{"compound": "Ge2Bi2Se5", "system": "free-standing 2D crystal", "method": "revTPSS", "ionization potential [eV]": 5.6}
{"compound": "CoCrS2Br2", "system": "free-standing 2D crystal, +2% uniaxial strain along a shortest lattice vector, other dimensions held", "method": "LDA", "ionization potential [eV]": 5.8}
{"compound": "SnMgSSe", "system": "free-standing 2D crystal", "method": "HSE06", "remark": "doubtful", "ionization potential [eV]": 6.2}
{"compound": "TiSn2Se6", "system": "free-standing 2D crystal", "method": "BLYP", "ionization potential [eV]": 5.5}
{"compound": "ordered GeSe0.5Te0.5", "system": "free-standing 2D crystal, +1.5% uniaxial strain along a shortest lattice vector", "method": "PBEsol", "remark": "doubtful", "ionization potential [eV]": 4.3}
{"compound": "ordered SnSe0.75Te0.25", "system": "free-standing 2D crystal, +1.5% biaxial strain in its plane", "method": "LDA", "ionization potential [eV]": 4.8}
{"compound": "PbFCl", "system": "free-standing 2D crystal", "method": "HSE06", "ionization potential [eV]": 8.1}
{"compound": "WMoS3Se", "system": "sheet, +2% uniaxial strain in its plane, at right angles to a shortest lattice vector, other dimensions held", "method": "PBEsol", "remark": "doubtful", "ionization potential [eV]": 5.9}
{"compound": "InGaSSe", "system": "sheet, -0.75% biaxial strain in its plane", "method": "PBEsol", "ionization potential [eV]": 5.5}
{"compound": "GST124", "system": "free-standing 2D crystal, +1% uniaxial strain along a shortest lattice vector", "method": "PBEsol", "remark": "doubtful", "ionization potential [eV]": 5.1}
{"compound": "C3NH5Br", "system": "free-standing 2D crystal", "method": "SCAN", "ionization potential [eV]": 6.9}
{"compound": "WCrO6", "system": "free-standing 2D crystal", "method": "r2SCAN", "remark": "doubtful", "ionization potential [eV]": 9.4}
{"compound": "ordered InBr0.5I0.5", "system": "free-standing 2D crystal", "method": "r2SCAN", "remark": "doubtful", "ionization potential [eV]": 5.9}
{"compound": "WMo2S6", "system": "free-standing 2D crystal, +1.5% biaxial strain in its plane", "method": "PBEsol", "ionization potential [eV]": 5.9}
{"compound": "ordered As2S1.5Te1.5", "system": "free-standing 2D crystal", "method": "LDA", "remark": "doubtful", "ionization potential [eV]": 5.8}
{"compound": "SnMoS4", "system": "sheet", "method": "r2SCAN", "ionization potential [eV]": 6.0}